HSE06 hybrid DFT run on near-interface Mg_Al in an a-Al2O3/a-InGa3Zn2O8 stack, 5-coordinated site (all O) in amorphous InGa3Zn2O8, 0.0 Å away from interface 1 (remark: one site in one model; shallow levels aren't counted) finished: energetically favored charge state with the Fermi level at the top of the valence band of amorphous InGa3Zn2O8 = 1 e, equilibrium charge state at EF = EC in a-InGa3Zn2O8 = -1 e